Relaxed structures from a DFT study of interstitial H near the interface of HfO2 on GaN(0001)

They can include metastable forms and reference structures, such as a clean host or a free molecule. Learned potentials proposed many of the starting structures, and made any amorphous part.

A periodic cell (Ga150H9Hf72N150O146, charge +1), relaxed in HSE06:
527
Lattice="11.037 11.47 0 -11.92 11.47 0 0.3635 -0.1144 23.3649" pbc="T T T"
N -1.222 7.831 0.026
N 5.375 14.72 0.007
N 4.917 6.366 0.106
N 1.87 7.02 0.104
N -10.496 10.243 0.102
N 0.963 10.236 0.097
N -5.207 11.858 0.075
N 8.422 13.957 0.067
N -2.941 14.052 0.058
N -6.098 14.788 0.066
N 2.179 15.409 0.14
N -0.902 16.179 0.115
N 1.386 18.49 0.113
N -1.699 19.341 0.119
N 0.517 1.566 0.22
N 2.653 3.919 0.187
N -4.481 8.587 0.166
N 6.984 8.616 0.242
N 6.263 11.783 0.25
N 0.11 13.044 0.192
N -0.458 4.685 0.301
N -3.459 5.59 0.296
N -6.528 6.332 0.321
N -7.318 9.247 0.265
N 4.156 9.329 0.253
N -2.15 10.902 0.319
N -3.895 17.088 0.262
N 9.321 10.883 0.384
N -8.242 12.384 0.437
N 3.223 12.409 0.415
Ga 0.551 8.392 0.676
Ga -2.68 9.041 0.686
Ga -7.477 16.004 0.737
Ga 0.11 19.893 0.7
Ga -3.895 3.754 0.788
Ga 1.362 5.252 0.811
Ga -5.626 9.993 0.796
Ga -8.686 10.528 0.769
Ga 2.764 10.559 0.789
Ga -3.442 12.292 0.767
Ga -1.19 14.377 0.825
Ga -4.339 15.224 0.763
Ga 3.991 15.992 0.77
Ga 0.856 16.731 0.785
Ga -2.065 17.556 0.816
Ga -3.124 20.526 0.787
Ga -0.838 2.824 0.857
Ga -1.669 6.11 0.855
Ga 3.565 7.573 0.894
Ga 5.817 10.007 0.95
Ga 8.042 12.236 0.902
Ga -6.517 13.044 0.901
Ga -9.681 13.612 0.923
Ga 1.798 13.623 0.937
Ga -5.281 18.301 0.947
Ga -4.807 6.87 0.959
Ga -0.355 11.355 1.02
Ga 4.93 13.025 0.977
Ga 3.108 19.004 0.968
Ga -0.778 22.803 1.014
N 0.516 8.362 2.688
N -2.586 9.108 2.702
N -3.444 12.211 2.738
N -4.326 15.258 2.74
N -7.446 16.015 2.725
N 4.025 15.983 2.746
N 0.075 19.832 2.708
N -0.823 2.965 2.804
N 1.383 5.291 2.766
N -1.692 6.078 2.788
N 3.586 7.586 2.821
N -5.643 9.942 2.782
N -8.745 10.622 2.771
N 2.722 10.635 2.778
N 8.029 12.192 2.836
N -6.53 12.985 2.824
N -9.657 13.693 2.849
N -1.232 14.454 2.786
N 7.132 15.249 2.764
N 0.936 16.759 2.752
N -2.126 17.541 2.768
N -3.042 20.573 2.764
N -4.783 6.832 2.879
N 5.82 9.927 2.873
N -0.372 11.393 2.899
N 4.935 12.974 2.875
N 1.827 13.697 2.853
N -5.242 18.293 2.85
N 3.133 19.046 2.873
N -0.813 22.849 2.907
Ga 2.719 4.025 3.399
Ga -0.379 4.773 3.396
Ga -3.452 5.56 3.443
Ga 4.901 6.304 3.433
Ga 1.802 7.08 3.4
Ga -1.25 7.876 3.381
Ga -4.337 8.642 3.411
Ga -7.405 9.387 3.406
Ga 4.042 9.378 3.435
Ga 0.976 10.103 3.433
Ga -2.176 10.883 3.404
Ga -5.199 11.703 3.416
Ga -8.306 12.409 3.404
Ga 3.156 12.412 3.447
Ga -3.009 13.978 3.404
Ga -6.099 14.776 3.398
Ga 5.371 14.771 3.446
Ga 2.266 15.502 3.42
Ga -0.818 16.249 3.411
Ga -3.883 17.026 3.422
Ga 4.476 17.768 3.43
Ga 1.352 18.545 3.422
Ga -1.685 19.332 3.389
Ga 0.551 21.575 3.438
Ga 0.502 1.716 3.474
Ga 7.134 8.619 3.452
Ga 9.323 10.873 3.456
Ga 6.27 11.697 3.485
Ga 0.06 13.198 3.48
Ga 8.45 13.979 3.455
N -1.257 7.865 5.347
N -6.099 14.76 5.348
N 0.502 1.74 5.406
N 2.719 4.042 5.356
N -0.379 4.796 5.359
N -3.456 5.563 5.391
N 4.92 6.331 5.373
N 1.815 7.093 5.358
N -4.335 8.627 5.37
N 7.139 8.618 5.394
N -7.419 9.378 5.365
N 4.043 9.381 5.383
N 0.955 10.135 5.382
N -2.148 10.903 5.357
N 9.335 10.899 5.394
N -5.206 11.685 5.362
N 6.263 11.682 5.412
N -8.309 12.435 5.355
N 3.163 12.436 5.385
N 0.066 13.212 5.413
N -3.007 13.976 5.366
N 8.458 13.977 5.403
N 5.372 14.754 5.385
N 2.275 15.51 5.377
N -0.814 16.266 5.372
N -3.892 17.039 5.372
N 4.48 17.79 5.383
N 1.375 18.554 5.378
N -1.693 19.329 5.355
N 0.521 21.602 5.389
Ga -0.809 3.027 6.03
Ga 4.486 4.549 5.985
Ga 1.383 5.309 5.993
Ga -1.69 6.084 6.004
Ga -4.79 6.849 6.006
Ga 6.689 6.836 6.009
Ga 3.584 7.598 5.995
Ga 0.495 8.358 6.017
Ga -2.58 9.128 6.018
Ga -5.659 9.898 5.993
Ga 5.81 9.889 6.016
Ga -8.743 10.651 5.991
Ga 2.718 10.652 6.011
Ga -0.383 11.414 5.993
Ga 11.108 11.415 6.001
Ga -3.449 12.188 6.002
Ga 8.03 12.183 6.031
Ga -6.537 12.959 5.953
Ga 4.933 12.959 5.998
Ga -9.634 13.716 5.972
Ga 1.842 13.719 6.005
Ga -1.253 14.495 6.033
Ga -4.332 15.254 5.991
Ga 7.137 15.257 6.026
Ga 4.043 16.02 6.017
Ga 0.945 16.777 6.02
Ga -2.128 17.551 6.01
Ga 3.152 19.071 5.995
Ga 0.061 19.827 6.024
Ga -3.016 20.589 6.029
N 2.287 2.258 7.916
N 4.496 4.557 7.925
N 3.582 7.604 7.948
N -5.668 9.896 7.941
N -8.751 10.665 7.936
N -0.38 11.442 7.942
N 11.106 11.443 7.947
N 4.947 12.949 7.931
N -6.527 12.953 7.892
N 1.854 13.724 7.95
N -4.323 15.257 7.94
N -0.801 3.041 7.993
N 1.38 5.322 7.956
N -1.703 6.091 7.965
N 6.685 6.849 7.962
N -4.799 6.857 7.969
N 0.485 8.371 7.971
N -2.58 9.141 7.973
N 8.904 9.136 7.976
N 5.806 9.891 7.959
N 2.716 10.669 7.952
N -3.442 12.183 7.953
N 8.034 12.179 7.974
N -1.239 14.509 8.004
N 7.139 15.256 7.971
N 4.056 16.018 7.961
N 0.951 16.784 7.984
N -2.133 17.557 7.971
N 3.145 19.076 7.959
N 0.054 19.836 7.978
Ga 2.728 4.041 8.524
Ga -8.291 12.462 8.519
Ga -6.104 14.73 8.515
Ga 0.51 21.641 8.547
Ga 0.537 1.746 8.579
Ga -0.383 4.841 8.625
Ga -3.472 5.585 8.589
Ga 4.912 6.341 8.583
Ga 1.82 7.108 8.588
Ga -1.284 7.865 8.642
Ga -4.347 8.646 8.619
Ga 7.139 8.635 8.611
Ga -7.428 9.392 8.577
Ga 4.036 9.387 8.572
Ga 0.939 10.171 8.559
Ga -2.12 10.913 8.623
Ga 9.366 10.91 8.624
Ga -5.221 11.674 8.557
Ga 6.258 11.672 8.579
Ga 3.192 12.454 8.564
Ga 0.097 13.207 8.586
Ga -3.019 13.964 8.569
Ga 8.462 13.968 8.569
Ga 5.369 14.72 8.573
Ga 2.295 15.505 8.57
Ga -0.813 16.309 8.64
Ga -3.905 17.05 8.581
Ga 4.47 17.809 8.601
Ga 1.387 18.575 8.606
Ga -1.714 19.337 8.642
N -8.268 12.484 10.445
N -6.095 14.718 10.44
N 0.563 1.774 10.548
N 2.756 4.049 10.456
N -3.501 5.581 10.538
N 4.886 6.352 10.547
N -7.449 9.407 10.532
N 4.013 9.396 10.515
N 0.932 10.195 10.491
N -5.21 11.666 10.495
N 6.279 11.655 10.522
N 3.233 12.462 10.499
N -3.016 13.954 10.539
N 8.466 13.956 10.519
N 5.378 14.684 10.511
N 2.331 15.498 10.511
N -3.926 17.053 10.532
N 0.503 21.665 10.477
N -0.382 4.868 10.626
N 1.795 7.12 10.559
N -1.299 7.868 10.604
N -4.36 8.665 10.57
N 7.132 8.652 10.555
N -2.095 10.926 10.584
N 9.394 10.924 10.58
N 0.134 13.23 10.555
N -0.8 16.331 10.65
N 4.437 17.811 10.571
N 1.361 18.579 10.588
N -1.725 19.348 10.595
Ga -8.766 10.719 11.048
Ga -1.233 14.501 11.043
Ga -4.365 15.252 11.033
Ga 2.367 2.277 11.091
Ga -0.807 3.043 11.057
Ga 4.524 4.521 11.076
Ga 1.453 5.292 11.104
Ga -4.812 6.889 11.138
Ga 6.674 6.882 11.135
Ga 0.465 8.441 11.096
Ga 2.704 10.696 11.078
Ga -3.469 12.137 11.127
Ga 8.034 12.152 11.117
Ga -6.508 12.953 11.132
Ga 1.937 13.72 11.126
Ga 7.126 15.24 11.057
Ga 4.098 15.983 11.148
Ga 0.034 19.92 11.1
Ga 3.557 7.641 11.171
Ga -5.703 9.934 11.219
Ga 5.771 9.899 11.16
Ga -0.343 11.453 11.237
Ga 11.149 11.455 11.212
Ga 4.989 12.909 11.222
Ga 1.041 16.749 11.158
Ga 3.122 19.121 11.184
Ga -1.784 6.111 11.312
Ga -2.602 9.156 11.324
Ga 8.884 9.158 11.323
Ga -2.204 17.595 11.295
O -8.996 11.065 12.822
O -0.891 2.903 12.906
O 1.999 5.32 12.916
H -2.644 9.253 12.883
H 8.83 9.259 12.877
O 2.472 11.026 12.856
O -6.484 12.708 12.939
O -1.298 14.309 12.895
O -4.4 15.173 12.904
O 7.122 15.159 12.907
O -7.141 15.697 12.897
O 2.485 2.444 12.973
O -5.078 6.896 12.984
O 6.429 6.909 12.981
O 0.607 8.64 12.964
O 5.587 9.868 13.003
O -3.585 12.104 13.036
O 7.909 12.146 13.015
O 2.081 13.818 13.014
O 4.391 15.697 12.98
O 1.638 16.774 12.984
O 0.19 20.123 12.967
O 0.342 0.124 13.077
O -2.232 6.208 13.101
O 3.381 7.869 13.053
O -5.831 9.931 13.07
O -0.13 11.602 13.105
O 5.049 12.519 13.067
O -2.618 17.761 13.074
O 2.923 19.351 13.072
Hf -3.084 13.965 13.85
Hf 0.661 1.989 13.934
Hf 1.516 7.089 13.924
Hf 1.068 18.553 13.911
Hf 0.251 13.459 13.969
Hf 8.396 13.912 13.979
Hf -4.949 5.116 14.07
Hf 5.124 8.046 14.135
Hf -7.991 12.316 14.1
Hf -5.528 16.559 14.057
Hf -6.382 8.033 14.173
Hf 3.389 12.281 14.19
Hf 3.28 4.383 14.252
Hf 1.139 10.221 14.296
Hf -10.301 10.278 14.283
Hf 6.563 11.259 14.327
Hf 2.96 15.897 14.392
Hf -4.657 11.115 14.502
O 4.676 6.017 14.567
O 4.279 17.539 14.627
O -0.038 6.064 14.73
O -0.49 17.503 14.735
Hf -2.033 6.245 15.042
O -4.79 9.072 14.988
O 6.65 9.253 15.015
O -2.85 15.591 15.016
Hf -2.512 17.705 15.003
O -2.82 4.232 15.072
O -8.428 10.492 15.111
O -10.012 12.366 15.115
O -1.036 1.742 15.176
O 1.38 3.481 15.194
O 2.99 10.468 15.152
O 1.408 12.329 15.153
O 6.989 13.202 15.231
O 1.058 14.957 15.182
O -1.466 13.281 15.317
O -7.965 14.072 15.26
O 2.414 5.942 15.42
O 1.375 8.403 15.445
O -4.131 13.2 15.436
O 3.509 14.023 15.43
O 0.857 19.861 15.435
O -6.351 11.869 15.53
O 1.951 17.46 15.496
O -4.505 17.758 15.511
O -4.079 6.399 15.606
O 4.987 11.808 15.615
O -0.263 10.192 15.742
O 5.477 15.62 15.746
O -0.693 21.826 15.74
O -5.832 15.56 15.759
O -3.073 10.733 15.862
H -2.998 4.002 16.007
O 4.278 8.348 16.011
O 8.386 10.945 16.003
O -7.264 8.406 16.107
O -1.874 8.005 16.206
O -2.341 19.529 16.203
Hf 0.239 16.473 16.378
Hf 0.72 5.009 16.456
Hf -1.322 11.633 16.644
Hf 10.105 11.799 16.613
Hf 5.45 13.742 16.558
Hf -3.795 8.891 16.667
Hf 7.719 9.113 16.657
Hf -5.772 13.711 16.679
O -1.326 5.324 16.788
Hf -7.36 10.42 16.826
Hf -9.315 13.723 16.812
Hf -2.498 14.629 16.842
Hf 3.996 10.295 16.892
O -1.945 16.737 16.906
Hf 3.067 7.075 17.034
Hf 1.939 13.678 16.982
Hf -0.524 20.2 17.041
Hf -0.136 8.558 17.063
Hf 2.493 18.678 17.083
O -5.375 10.124 17.227
O 2.519 4.284 17.283
O 4.71 5.87 17.31
Hf -4.967 5.532 17.387
O 0.961 6.809 17.378
O 5.959 10.095 17.411
O -0.48 14.918 17.433
Hf -5.203 16.966 17.382
O 4.064 17.326 17.373
O 0.748 1.607 17.454
O 0.319 12.542 17.511
O 7.05 15.024 17.49
O 1.906 15.807 17.476
O 3.042 12.02 17.594
O -8.427 12.06 17.616
O -4.313 14.954 17.568
O 0.14 18.165 17.569
O 6.936 7.58 17.822
O 2.538 8.985 17.84
O 1.527 20.504 17.76
O -4.711 7.523 17.906
O -7.336 14.326 17.855
O -2.176 12.912 18.024
O 3.946 14.245 18.086
O -0.943 10.164 18.17
O 9.304 12.894 18.242
O -1.308 21.776 18.155
O 6.259 12.683 18.27
O 0.24 4.258 18.411
O -5.81 12.406 18.37
O -3.415 9.578 18.688
O 8.084 9.787 18.697
Hf 3.908 4.627 18.785
Hf -1.301 5.574 18.792
O -3.253 5.762 18.8
O -7.236 10.018 18.878
Hf 3.256 16.166 18.93
O -3.605 17.333 18.892
Hf -1.664 17.257 18.877
O -0.994 7.565 18.966
Hf 7.71 13.948 18.972
Hf -0.041 2.361 19.121
O 3.044 6.548 19.142
Hf -0.435 13.682 19.129
O 2.586 18.412 19.093
O 4.246 10.527 19.181
Hf -5.233 10.557 19.233
O 1.67 13.804 19.221
O -6.01 16.316 19.233
O 5.339 16.336 19.241
O -1.857 19.252 19.198
Hf 6.285 10.803 19.27
O 2.811 2.862 19.462
Hf -7.602 12.729 19.497
O -1.761 15.281 19.547
Hf 7.844 7.768 19.637
Hf 3.435 12.633 19.584
Hf -3.75 7.583 19.731
Hf -8.876 9.184 19.672
Hf 2.821 9.143 19.793
O -1.66 3.515 19.883
Hf -1.957 10.491 19.908
Hf 9.624 10.587 19.912
O -9.453 10.976 20.146
O 1.943 10.821 20.188
O -0.207 0.695 20.333
O -5.243 8.805 20.431
O -3.678 11.611 20.448
O -0.766 12.117 20.4
O 1.663 16.389 20.446
O 6.334 9.112 20.471
O 7.878 11.897 20.455
O 1.348 7.956 20.73
O -6.421 14.084 20.694
O 6.864 14.568 20.74
O 3.782 14.851 20.672
O 0.637 19.396 20.668
O -6.295 11.611 20.77
O 5.212 12.22 20.784
O -2.477 8.683 20.878
O 3.951 4.849 20.993
O -1.302 5.929 20.956
O 0.642 2.773 21.089
O 3.964 8.1 21.14
O 8.895 8.926 21.057
Hf -5.663 15.949 21.128
O -1.654 17.369 21.078
O -5.049 18.057 21.129
O -4.509 6.403 21.243
Hf -0.646 7.878 21.197
O -7.852 8.408 21.241
O -0.439 9.891 21.22
O -0.125 14.43 21.19
O -3.932 14.942 21.238
Hf 5.472 16.079 21.175
O 1.269 5.104 21.321
Hf 2.685 6.519 21.322
O 3.987 17.49 21.278
Hf 2.086 18.156 21.312
Hf -1.261 19.44 21.344
O -0.837 21.452 21.251
O 2.387 12.787 21.441
Hf 2.571 3.315 21.464
Hf -4.908 12.826 21.519
O -8.917 12.872 21.521
Hf 1.867 14.718 21.547
Hf -10.611 11.607 21.629
Hf -1.844 15.392 21.622
Hf -0.549 4.249 21.674
Hf 0.771 11.479 21.675
Hf 6.716 12.861 21.845
Hf -6.029 7.818 21.989
Hf 5.795 8.084 22.085
H -3.618 17.212 22.638
H -3.18 5.66 22.66
H -1.7 10.783 22.673
H 9.759 10.767 22.737
H -7.935 12.354 22.783
H 3.568 12.378 22.764
